First-principles data

## NaCuHgSnSe4 in I-4
SOGGA results
heat of formation: -0.36 eV per atom

## LaAlSn in P-6m2
vdW-DF3-opt1 results
heat of formation: -0.62 eV per atom

## RbLuTe2 in P63/mmc
r2SCAN meta-GGA results
heat of formation: -1.58 eV per atom

## PdFeOTe in P4/nmm
HSE06 hybrid DFT results
remark: doubtful: it relaxed to a cell whose proportions differ from the given one's by over 8%
heat of formation: -0.84 eV per atom

## Al4N3As in Pmm2
r2SCAN meta-GGA results
heat of formation: -1.09 eV per atom

## SbGa3N2As2 in P3m1
MS-PBEl results
heat of formation: 0.03 eV per atom

## Zr2Mo2CN in P2/m
r²SCAN+D3(BJ) results
heat of formation: -0.72 eV per atom

## BeZnPb2P2As2 in P1
optPBE-vdW results
heat of formation: -0.03 eV per atom

## ordered Sc0.5Ga0.5N in Amm2
PET-OMAD-S (machine-learned potential) results
heat of formation: -1.08 eV per atom

## ordered In2P0.5Sb0.5Bi in P-4m2
DFT (PBEsol) results
heat of formation: 0.01 eV per atom

## defect stannite ZnGa2Se4
DFT-LDA results
remark: doubtful: it includes the strain energy of another functional's geometry
heat of formation: -0.60 eV per atom

## Sr2AuP in R-3m
PET-OMat-S (machine-learned potential) results
heat of formation: -0.92 eV per atom

## CuHfP2 in P4/nmm
HSE06 hybrid DFT results
remark: doubtful: it includes the strain energy of another functional's geometry
heat of formation: -0.78 eV per atom

## Ti2CoGa in F-43m
DFT (PBEsol) results
heat of formation: -0.30 eV per atom

## ordered Hf0.75Zr0.25N in Pmmm
r²SCAN-L results
heat of formation: -1.87 eV per atom

## LiGaS2 in I-42d
r²SCAN+D4 results
heat of formation: -1.25 eV per atom

## ordered VS1.25Te0.75 in P3m1
BEEF-vdW results
heat of formation: -0.63 eV per atom

## TiZr2S6 in C2/m
DFT-LDA results
remark: doubtful: it includes the strain energy of another functional's geometry
heat of formation: -1.58 eV per atom

## B1 MgTe
SevenNet-0 (machine-learned potential) results
heat of formation: -0.83 eV per atom
observed: MgTe (wurtzite (B4), P63mc): formation enthalpy = -208 kJ/mol (298 K)

## LaRh2In2B in P4/mmm
DFT-LDA results
remark: doubtful: it includes the strain energy of another functional's geometry
heat of formation: -0.48 eV per atom

## Ge8SiC in Imm2
HSE06 hybrid DFT results
heat of formation: 0.29 eV per atom

## MgY3N in Pm-3m
WC results
remark: doubtful: it includes the strain energy of another functional's geometry
heat of formation: -0.89 eV per atom

## Be3Hg5S6Se2 in P3m1
SG4 results
heat of formation: -0.30 eV per atom

## LaPdSi in P-6m2
r2SCAN meta-GGA results
heat of formation: -0.97 eV per atom

## Zr2Sn in I4/mmm
DFT (PBEsol) results
heat of formation: -0.49 eV per atom

## SrSnHgO2I2 in Cm
r2SCAN meta-GGA results
heat of formation: -1.46 eV per atom

## LiCa2NSe in P4/mmm
PBEsol+D3 results
heat of formation: -1.50 eV per atom

## In2AlAs2Sb in P3m1
HSE06 hybrid DFT results
heat of formation: -0.31 eV per atom

## HfAuAl in F-43m
SCAN results
remark: doubtful: it includes the strain energy of another functional's geometry
heat of formation: -0.81 eV per atom

## CrMo2Pt6Zn3 in Cmmm
SevenNet-l3i5 (machine-learned potential) results
remark: not the ground state
heat of formation: -0.38 eV per atom

## LaZnAl in Imma
DFT-LDA results
heat of formation: -0.43 eV per atom

## ordered Cd0.5Zn0.5S0.25Te0.75 in Pm
WC results
remark: doubtful: it includes the strain energy of another functional's geometry
heat of formation: -0.39 eV per atom